In5N2As3 (space group Imm2), S incorporated on the As sublattice (site 1 of 2), 1 out of 9 by WC -> mean density of states in a window of roughly ±0.4 eV centred on EF 0.135 states/eV per atom
TiW2SiC4 (space group P3m1), Ge incorporated on the C sublattice (next to 4 W), 1 out of 16 by vdW-DF-cx (remark: doubtful: the average over energy may be far from the value at the Fermi level itself, and can even change the other way) -> mean density of states in a window of roughly ±0.4 eV centred on EF 0.469 states/eV per atom
V5TaC6 (space group C2/m) by HISS -> mean density of states in a window of roughly ±0.4 eV centred on EF 0.391 states/eV per atom
Pt2IrBa6 (space group R-3), Y incorporated on the Ba sublattice, 1 out of 24 by DFT (r2SCAN) -> mean density of states in a window of roughly ±0.4 eV centred on EF 0.638 states/eV per atom
Al7Mg2Ba3 (space group C2/m), neutral interstitial H atom, cell size N_atoms = 36 by hybrid DFT (HSE06) -> mean density of states in a window of roughly ±0.4 eV centred on EF 0.371 states/eV per atom
Pd12ScLa3 (space group P4/mmm), neutral missing Pd atom (site 5 of 5), cell size N_atoms = 32 by DFT (r2SCAN) -> mean density of states in a window of roughly ±0.4 eV centred on EF 0.302 states/eV per atom
PtNi5PdGe4 (space group P3m1), Al incorporated on the Ge sublattice (8-fold site), 1 out of 12 by rev-vdW-DF2 -> mean density of states in a window of roughly ±0.4 eV centred on EF 0.546 states/eV per atom
MoTa2N3 (space group P-62m) by SCAN+rVV10 -> mean density of states in a window of roughly ±0.4 eV centred on EF 0.525 states/eV per atom
Pt4La3 (space group R-3), Co incorporated on the Pt sublattice (site 2 of 3), 1 out of 16 by AM05 -> mean density of states in a window of roughly ±0.4 eV centred on EF 0.511 states/eV per atom
BiSn5Mg6 (space group C2/m), Sb incorporated on the Sn sublattice (site 3 of 3), 1 out of 10 by HSE12 -> mean density of states in a window of roughly ±0.4 eV centred on EF 0.366 states/eV per atom
Ruddlesden-Popper Fe2Sr3O6, Mn incorporated on the Fe sublattice, 1 out of 8 by DFT-PBEsol (remark: not the ground state) -> mean density of states in a window of roughly ±0.4 eV centred on EF 0.411 states/eV per atom, spin polarisation in the vicinity of the Fermi level -55.72 %, total magnetization of the cell 31.18 μ_B, largest atomic spin magnetic moment 3.272 μ_B
PdPt2Cr (space group P4/mmm), neutral Pt on the Cr site, cell size N_atoms = 32 by DFT-PBEsol -> mean density of states in a window of roughly ±0.4 eV centred on EF 1.190 states/eV per atom, spin polarisation in the vicinity of the Fermi level 45.64 %, total magnetization of the cell 16.26 μ_B, largest atomic spin magnetic moment 2.689 μ_B